First-principles data

At the PBE0-D3(BJ)/SMD//B3LYP-D4 level, Si-C cleavage by OH⁻(aq) in Si(OH)₃-CH₂SiH₃ (cluster model for SiC or SiCO) (1 M etchant, 4 more waters treated explicitly, associative channel) (remark: this method missed its lab check; B3LYP-D4 and ωB97M-V disagree, so the saddle may be misplaced) shows a Gibbs energy barrier at 25 °C (largest rise from the reactants or any minimum reached first) of 108.1 kJ/mol and a log10 of the Eyring rate per bond in s⁻¹ (25 °C, 1 mol/L of etchant) of -6.1.

According to B2GP-PLYP-D3(BJ)//ωB97X-D3(BJ), the gas-phase dissociation Ru(allyl)Cl(CO)3 → Ru(allyl)Cl(CO)2 + CO (remark: not checked against measurements) has a bond dissociation energy at 0 K of 1.61 eV.

According to ωB97X-D3(BJ), gaseous TeF3⁻ (singlet, anion of: tellurium trifluoride) has a harmonic wavenumber (mode 1 of 6 in ascending order) of 159 cm-1, a harmonic wavenumber (mode 2 of 6 in ascending order) of 180 cm-1, a harmonic wavenumber (mode 3 of 6 in ascending order) of 262 cm-1, a harmonic wavenumber (mode 4 of 6 in ascending order) of 435 cm-1, a harmonic wavenumber (mode 5 of 6 in ascending order) of 454 cm-1 and a harmonic wavenumber (mode 6 of 6 in ascending order) of 591 cm-1.

According to RPBE on rescaled r2SCAN geometries, boron trapped by the cobalt vacancy in CoAl (Pm3̄m, #221) (B adjacent to 8 Al and 6 Co) (remark: not checked against measurements; run without spin, though r2SCAN would give the crystal moments) has a binding energy of interstitial B to the vacancy (positive if they attract, without zero-point energy) of 1.03 eV and a binding energy of interstitial B to the vacancy (positive if they attract, with zero-point energy from r2SCAN) of 1.13 eV.

According to r2SCAN meta-GGA, a potassium-for-tantalum substitution in B-Ta₂O₅ (remark: this charge state isn't settled) has a distance from the K atom to its nearest neighbour, O (charge +4) of 2.51 Å, a displacement of the K atom from the lattice site (charge +4) of 0.98 Å, a distance from the K atom to its nearest neighbour, O (charge +1) of 2.45 Å, a displacement of the K atom from the lattice site (charge +1) of 1.26 Å, a distance from the K atom to its nearest neighbour, O (charge -1) of 2.45 Å and a displacement of the K atom from the lattice site (charge -1) of 0.99 Å.

At the ωB97X-D3(BJ) level, gaseous Zn(iBu) (name: isobutylzinc) shows a Zn-C distance (center to ligand) of 2.050 Å.

According to HSE06 hybrid DFT, an O vacancy holding one H (charge 0; as H on metal; the missing O was bonded to 3 Ga; nearest metals Ga at 1.8 Å, Ga at 1.8 Å, Ga at 2.4 Å, Ga at 3.4 Å and Ga at 3.5 Å) in amorphous In-Ga oxide (In:Ga = 1:5) (remark: not checked against measurements; a learned potential made the glass) has an energy relative to the mean of the two neighbouring charge states (positive if this form is never stable) of 1.52 eV.

According to HSE06 ΔSCF, an O atom (bonded to 1 Si at 1.59 Å and 1 Hf at 2.01 Å with an angle of 146°; 1.3 Å into the amorphous SiO2 from the interface) in a stack of monoclinic HfO2(001) on amorphous SiO2 (remark: atoms' shifts narrowly missed their lab check; one small model of the interface; includes this model's interface dipole) has a core-level O 1s binding-energy shift (relative to the mean line inside the monoclinic HfO2) of -0.07 eV.

At the r2SCAN meta-GGA level, TiAl (P4/mmm, #123) (L10 structure, in tension along [001], other stresses relaxed) (remark: not checked against measurements; approximate; only a few wavevectors were tested) shows a true stress at the first instability (an elastic one) of 22.1 GPa and an engineering tensile strain at the first instability of 18.9 %.

At the B2GP-PLYP-D3(BJ)//ωB97X-D3(BJ) level, the gas-phase dissociation InMe(OtBu) → InMe + OtBu (remark: not checked against measurements) shows a bond dissociation energy at 0 K of 2.01 eV.

At the r2SCAN+rVV10 level, coherently strained Rh on Os(0001) shows a biaxial misfit strain (positive if stretched) (against its own fcc (111)) of 1.9 %.

According to RPBE on rescaled r2SCAN geometries, a free-standing 0.79 nm diameter [100] nanowire of Ta (Im-3m) (9 atoms per repeat, 300 K, current along the wire) (remark: not checked against measurements; functionals differ widely on its moments; its moments gain little, and may vanish with more k-points) has a ballistic conductance (Fermi level shifted by -0.2 eV) of 10.5 G₀, a ballistic conductance (Fermi level shifted by -0.1 eV) of 12.2 G₀, a ballistic conductance (Fermi level shifted by +0.1 eV) of 9.35 G₀ and a ballistic conductance (Fermi level shifted by +0.2 eV) of 9.58 G₀.

According to r2SCAN+rVV10, the reaction MoCp2H2 → C10H11Mo* + H* (by C-H scission; MoCp2H2 = bis(cyclopentadienyl)dihydridomolybdenum) at a full inhibitor layer of (dimethylamino)trimethylsilane (bound by SiMe3(NMe2) → SiC5H14N* + ½ H2; 2.0 per nm²) on clean W(110) surface (A = 1.48 nm² per cell) (remark: other bonds change too; the inhibitors move aside, over an unknown barrier) has a reacting C-H distance at the transition state of 1.35 Å, a reacting H-W distance at the transition state of 3.64 Å and a reacting C-W distance at the transition state of 2.23 Å.

According to r2SCAN meta-GGA, an In atom (bonded to 5 O; 3.53 Å from the defect) at an O vacancy holding two H (charge 0; as two H on metals; the missing O was bonded to 2 In and 1 Zn; nearest metals In at 2.0 Å, In at 2.4 Å, Zn at 3.2 Å, Ga at 3.3 Å and Ga at 3.6 Å) in amorphous InGaZnO₄ (remark: such values missed their lab check, which had only other elements; a learned potential made the glass) has a quadrupole coupling C_Q of ¹¹⁵In of 242 MHz and a field-gradient asymmetry η of 0.63.

According to r2SCAN+rVV10 with PBEsol's Born charges and ε∞, anatase-type TiO₂ with Ti-site co-doping by 2 La and 1 W per 8 formula units (most stable ordering identified (P1), optimized at zero stress, undistorted anatase axes labeled so that a ≤ b, single-domain state at 0 K and fixed strain) (remark: this method missed its lab check; the anatase cell is probably only metastable; the anatase cell is partly reconstructed) has a permittivity between fields of ±1 MV/cm (along a) of 42.3, a polarization induced by 1 MV/cm (along a, in the stiffer sense) of 3.06 μC/cm², an energy density stored at 1 MV/cm (along a, in the stiffer sense) of 1.45 J/cm³, a polarization induced by 1 MV/cm (along a, in the softer sense) of 4.26 μC/cm² and an energy density stored at 1 MV/cm (along a, in the softer sense) of 2.19 J/cm³.

According to ωB97M-V/SMD//B3LYP-D4 with 12 explicit outer waters and a learned potential's vibrations, the aqueous conversion of [Al(C4H2O4)(H2O)4]⁺ (octahedral, singlet, ligand bound by 2 carboxyl O) to [Al(C4H2O4)(H2O)5]⁺ (octahedral, singlet, ligand bound by 1 carboxyl O) (balanced by liquid water; ligand, in any protonation state: maleate) (remark: not checked against measurements; unsure by about 10 kJ/mol) has a standard Gibbs energy change at 25 °C of 3.0 kJ/mol.